Simulation summary

Task: estimate the r2SCAN result for RuBaO3 (P6_3mc, No. 186) (+1.5% biaxial strain parallel to (10-10)).
Answer: density of states within about 0.2 eV of the Fermi energy 0.661 states/eV per atom, strain energy 3.307 meV per atom and ⟨σ_∥⟩ (tension positive) 2.712 GPa

Task: estimate the SG4 result for CdSn5Te6 (C2/m, No. 12).
Answer: formation energy -0.30 eV atom⁻¹

Q: What does r2SCAN give for PtRuBaO6 (P-31c, No. 163)?
A: The density of states within about 0.4 eV of the Fermi energy is 0.312 states/eV per atom, the spin polarization near E_F is 81.21 % and the maximum atom-resolved spin moment is 1.514 μB.

Q: What does r2SCAN give for PdYGeSi (Cmcm, No. 63) (constrained to the YNiGeSi lattice)?
A: The average nearest-neighbor distance ⟨d_NN⟩ is 2.520 Å and the mean distance d_avg of the 5 nearest atoms from the Pd site is 2.346 Å.

Task: estimate the HISS result for Rh2FeS4 (P-1, No. 2) (remark: doubtful: the cell isn't fully relaxed).
Answer: calculated energy band gap 1.89 eV

Q: What does PBEsol give for Co4VHf3 (P4/mmm, No. 123)?
A: The unit-cell edge length a is 3.070 Å, the lattice constant c is 12.13 Å, the density ρ is 11.95 g/cm^3, the average nearest-neighbor distance ⟨d_NN⟩ is 2.629 Å, the shortest V nearest-neighbour distance is 2.536 Å and the longest V bond length in the first coordination shell is 2.536 Å.

Q: What does HSE06 give for Ni3Ag6InSb (Cm) (-1% uniaxial strain along [010])?
A: The density of states within about 0.4 eV of the Fermi energy is 0.310 states/eV per atom.

Q: What does PET-OMAD-S (machine-learned potential) give for Ca4N2HCl (R-3m, No. 166) (remark: without LO-TO splitting)?
A: The highest optical phonon frequency at Γ is 813 cm⁻¹.

Task: estimate the MACE-MPA-0 (machine-learned potential) result for Na3ClI2 (Imm2) (remark: doubtful: it relaxed to a cell whose proportions differ from the given one's by over 8%).
Answer: lowest zone-center optical phonon frequency (negative if imaginary) 34.32 cm⁻¹

Q: What does LDA+U+SOC give for VKS2O8 (C2/m, No. 12)?
A: The net magnetization is 0.17 μB per atom.

Task: estimate the HSE06 result for MoCa2SrN4 (Pmn2_1, No. 31) (at 4 GPa).
Answer: density ρ 4.482 g/cm^3, average nearest-neighbor distance ⟨d_NN⟩ 2.062 Å, shortest Sr nearest-neighbour distance 2.548 Å, longest Sr bond length in the first coordination shell 2.778 Å and relative volume variation -15.12 %

Q: What does PBEsol give for RuCu5 (Cmmm) (at 5 GPa)?
A: The elastic-constant Debye temperature T_D is 368.9 K.

Task: estimate the PBEsol result for Nb2Mo5 (I4/mmm) (-0.8% uniaxial strain along [110]).
Answer: density of states within about 0.2 eV of the Fermi energy 0.534 states/eV per atom, strain energy 0.813 meV per atom and uniaxial stress σ (positive in tension) -2.095 GPa

Task: estimate the MACE-MPA-0 (machine-learned potential) result for CoPd2Ti (P4/mmm, No. 123).
Answer: atomic volume 14.0 Å³ per atom

Task: estimate the r2SCAN result for Y3C (R-3m, No. 166) (at 1 GPa).
Answer: atomic volume 25.3 Å³ per atom

Task: estimate the PBEsol result for NbTa2N3 (P-6, No. 174) (+1.5% equibiaxial strain in (0001), other strain components zero).
Answer: density of states within about 0.2 eV of the Fermi energy 0.115 states/eV per atom, strain energy 11.18 meV per atom and ⟨σ_∥⟩ (tension positive) 10.62 GPa